We ran DFT (r2SCAN) on Ir2AcGe2 (#139) and found that its volume per atom is 19.8 A^3/atom. We ran DFT (r2SCAN) on Cs2TlScF6 (Fm-3m) and found that its volume per atom is 20.6 A^3/atom. We ran DFT (PBE) on Mn7O12 (C2/m) and found that its volume per atom is 11.0 A^3/atom. We ran DFT (r2SCAN) on Mn2NaSbSe (#99) and found that its largest atomic magnetic moment is 4.08 μ_B, its saturation magnetization is 0.00 T and its energy change from FM to the most stable non-FM ordering is -375 meV per magnetic atom. We ran hybrid DFT (HSE06) on ThMnF6 (#31) and found that its electronic band gap at the HSE06 level is 6.98 eV. We ran r2SCAN+rVV10 on Mn6As2Se3 (#160) and found that its ΔHf is -0.66 eV per atom. We ran r2SCAN+rVV10 on CsSbSe2 (#14) and found that its density is 4.87 g cm⁻³, its decomposition energy (negative if stable) is -19 meV/atom and its cohesive energy per atom is 3.09 eV per atom. As measured, it has a density of 4.92 g/cm³ (direct density measurement). We ran r2SCAN+U on Ba3FeOsO7 (I4mm) and found that its decomposition energy (negative if stable) is 19 meV/atom.